Calculated properties

compound  space group  method  theoretical band gap, with any spin-orbit shift, less the depth of the self-trapped electron's level [eV]
KNaTiGeO₅  P1, no. 1  derived from HSE06, and from the study of self-trapping (r2SCAN, with the carrier's self-interaction removed), with any spin-orbit correction  3.00
NaBaLaWO6  Pnnn  derived from HSE06, and from the study of self-trapping (r2SCAN, with the carrier's self-interaction removed), with any spin-orbit correction  2.98
NaCaBiMoO6  P21  derived from HSE06, and from the study of self-trapping (r2SCAN, with the carrier's self-interaction removed), with any spin-orbit correction  1.48
SrTaSbO₆  P312, no. 149  derived from HSE06, and from the study of self-trapping (r2SCAN, with the carrier's self-interaction removed), with any spin-orbit correction  3.37
KLaTiOF₆  P2₁, no. 4  derived from HSE06, and from the study of self-trapping (r2SCAN, with the carrier's self-interaction removed), with any spin-orbit correction  2.92
PbHf₂O₆  Pbcn, no. 60  derived from HSE06, and from the study of self-trapping (r2SCAN, with the carrier's self-interaction removed), with any spin-orbit correction  2.21
CsGaTiGeO₆  C2, no. 5  derived from HSE06, and from the study of self-trapping (r2SCAN, with the carrier's self-interaction removed), with any spin-orbit correction  3.48
Rb₂CaSbO₃F₃  R3m, no. 160  derived from HSE06, and from the study of self-trapping (r2SCAN, with the carrier's self-interaction removed), with any spin-orbit correction  0.96